LDA gives the HfN-gated AlN/GaN heterojunction at −2% strain with ten AlN monolayers and In in atomic layer 2 of the channel (remark: planes in order from the GaN) a lowest buckling distance among the nitride planes of 0.57 Å, a 2DEG depth z_2DEG of 3.40 Å and a subband splitting energy of 1.10 eV.